First-principles data

La2NiMnO6 in P-62c / the RPA on the spins' coupling (on r2SCAN+U's orbitals) / E_AFM − E_FM (RPA) -44 meV per magnetic atom